Formula & Space group & Method & Sommerfeld constant from r2SCAN with any spin-orbit coupling correction included [mJ/(mol K²)] & Tc (anisotropic Eliashberg, r2SCAN, any SOC correction included) [K] & EPC constant λ (r2SCAN, SOC-corrected where applicable) & r2SCAN superconducting transition temperature from isotropic Eliashberg theory including any spin-orbit correction [K] & Product λ⟨ω²⟩ of EPC constant and mean square phonon frequency [meV²] & Allen-Dynes logarithmic average frequency ωln (r2SCAN, any SOC correction included) [meV] \\
\hline
Sn2Mg6La & P4/mmm, No. 123 & Eliashberg theory (on r2SCAN's linear response, with PBEsol's spin-orbit correction) & 10.09 & 0.0 & 0.31 & 0.0 & 90.7 & 12.9 \\